Cl6Cs2Ti (P-3m1) by DFT-r2SCAN (remark: without LO-TO splitting) -> highest Γ-point phonon frequency 318 cm-1
Mg2O4Si (I-42d) by DFT-PBEsol -> mean high-frequency relative permittivity 2.853, directionally averaged long-wavelength refractive index 1.689, signed birefringence (nε − nω) -0.015 [measured: Mg2O4Si (forsterite, Pnma): size of the birefringence 0.035 (at 589 nm); Mg2O4Si (olivine): refractive index 1.651 (at 589 nm, mean index)]
Pd4InGaAl4 (C2/m), -2% uniaxial strain along [001] by CHGNet 0.3.0 (machine-learned potential) (remark: doubtful: it relaxed to a cell whose proportions differ from the given one's by over 8%) -> lowest zone-center optical phonon frequency (negative if imaginary) 10.84 cm-1
GaH12NSi3 (R3m) by r2SCAN+D3(BJ) (remark: doubtful) -> hole effective mass mh* harmonically averaged over directions 2.526 mₑ
AgPd3 (Pmm2) by DFT-PBEsol -> density of states within about 0.2 eV of the Fermi energy 1.413 states/eV per atom, average Fermi velocity 2.479 10⁵ m/s, Drude plasma energy ħω_p averaged over directions 4.741 eV, orientation-averaged ρλ product 7.919 10⁻¹⁶ Ω m²
Cu4LiZr (F-43m), +4.5% shear strain between [110] and [001] by MS-PBEl -> density of states within about 0.2 eV of the Fermi energy 0.564 states/eV per atom
CdS3SeZn3 (R3m), +4.5% shear strain between [0001] and [11-20] by DFT-PBEsol (remark: without LO-TO splitting) -> highest Γ-point phonon frequency 335 cm-1
Ir2MgAl (P4/mmm) by PET-OMat-S (machine-learned potential) -> enthalpy of formation -0.7 eV/atom
Y6Co4NiPd (I4/mmm), +1.2% uniaxial strain along [100] by DFT-r2SCAN -> net spin moment 0.2 μB/atom
Cd2ThS4 (Cmmm) by DFT-r2SCAN -> atomic volume 24 Å³/atom
LaPdCuZn (R3m), -1.2% biaxial strain in the (11-20) plane by HISS -> atomic volume 20 Å³/atom
Mg2PtSr (R3m) by DFT-PBEsol -> lowest zone-center optical phonon frequency (negative if imaginary) 75.96 cm-1, basal-plane resistivity due to electron-phonon scattering at 300 K 16.67 uOhm cm, 300 K lattice-scattering resistivity along c 31.32 uOhm cm, electron-phonon coupling parameter 0.408, average distance an electron travels between collisions at 300 K 7.677 nm
Cr5W3 (P4/mmm) by r2SCAN-L -> atomic volume 13 Å³/atom
CrHf4 (I4/m) by DFT-PBEsol (remark: without LO-TO splitting) -> highest Γ-point phonon frequency 220 cm-1
Li2MgZnBi2 (P-4m2) by BEEF-vdW -> lowest zone-center optical phonon frequency (negative if imaginary) -269.7 cm-1
MoTa2 (P4/nmm) by DFT-r2SCAN -> atomic volume 17 Å³/atom
O5SiSr3 (P-43m) by MACE-MPA-0+D3(BJ) (machine-learned potential) -> polycrystalline P-wave velocity 5.643 km/s, shear sound speed (polycrystalline) 3.071 km/s, θD from the mean sound velocity 405.2 K
CuInZr6 (Pm-3) by DFT-HSE06 -> enthalpy of formation -0.1 eV/atom
Cl6NaSrTl (P312) by DFT-PBEsol -> atomic volume 29 Å³/atom
Ir3MoTi4 (P4/mmm) by HSE12s -> calculated VBM–CBM gap 0.0 eV
Ga2PoS4 (I4/m), +3.6% biaxial strain in the (001) plane by DFT-PBEsol -> static dielectric constant ε0 13
Mo8CrW (P-1) by BEEF-vdW -> atomic volume 16 Å³/atom
O8Se3Te (Ama2) by HSE06+D3(BJ) -> highest phonon frequency at q = 0 for the cell used in the calculation 940.8 cm-1
CdHgS8Zn6 (P3m1) by DFT-HSE06 -> calculated VBM–CBM gap 1.9 eV
CuInNi2 (I4/mmm) by DFT-PBEsol -> bulk modulus B0 166 GPa
Pd5Ti (Cmmm) by DFT (LDA) -> calculated VBM–CBM gap 0.0 eV
In3Ga2PAs4 (Imm2) by PET-OMat-S (machine-learned potential) (remark: without LO-TO splitting) -> highest Γ-point phonon frequency 308 cm-1
RbSbO2 (C2/c) by r2SCAN+D4 -> lowest zone-center optical phonon frequency (negative if imaginary) 60.71 cm-1, mean high-frequency relative permittivity 3.446, directionally averaged long-wavelength refractive index 1.857
Ta2O5 (Cmmm), +2.4% biaxial strain in the (010) plane, other dimensions held by DFT-HSE06 -> calculated VBM–CBM gap 3.4 eV [measured: Ta2O5 (phase not stated): band gap 4.0 eV (n-type)]
Au3Sb (Pmmn) by DFT-PBEsol -> crystal density 15.27 g/cm^3, average nearest-neighbor distance 2.853 angstrom, lattice parameter a 4.496 angstrom, b 5.782 angstrom, c 5.960 angstrom, average distance from the Sb site to its 12 nearest neighbors 3.098 angstrom
Mo2RuNi (Pmm2) by DFT-r2SCAN -> ρ(300 K) 39 uOhm cm
Ge3Se2Sn3Te4 (C2/m) by DFT-PBEsol -> enthalpy of formation -0.2 eV/atom